optB86b-vdW run on bilayer of BiTeBr (Br-Bi-Te from the bottom) on BiTeBr (Te-Bi-Br from the bottom) in AbC CaB stacking, anion positions in capital letters, lowest atomic plane first (remark: not checked against measurements; sensitive to the choice of valence shells) finished: energy relative to AbC AbC stacking = 84.12 meV per unit cell, interlayer spacing between the facing atomic planes = 3.708 Å
optB86b-vdW run on a bilayer of SnSSe (S-Sn-Se from the bottom) on ZrSe2 in AbC CaB stacking, sites lettered from the bottom, anions in capitals, strained to a common lattice (remark: not checked against measurements; rough, as the gap is nearly or fully closed; sensitive to the choice of valence shells) finished: energy relative to AbC AbC stacking = 97.75 meV per unit cell, interlayer spacing between the facing atomic planes = 3.612 Å
LDA run on a parallel bilayer of MgBr2 on SnSe2 in AbC CaB stacking, sites lettered from the bottom, anions in capitals, strained to a common lattice (remark: not checked against measurements) finished: energy relative to AbC AbC stacking = 51.79 meV per unit cell, interlayer spacing between the facing atomic planes = 3.756 Å, electrostatic potential step (vacuum above minus below) = 67.8 mV
r2SCAN+rVV10 run on AbC CaB-derived ZrSSe/SnS₂ bilayer with the upper ZrSSe layer translated by 5/12 of the long diagonal, Se-Zr-S from the bottom, site labels read bottom to top with capitals for anions, layers strained to one common lattice, AbC AbC stacking at 1/3 (remark: not checked against measurements) finished: energy relative to AbC AbC stacking = 11.28 meV per unit cell, interlayer spacing between the facing atomic planes = 3.125 Å, electrostatic potential step (vacuum above minus below) = 41.5 mV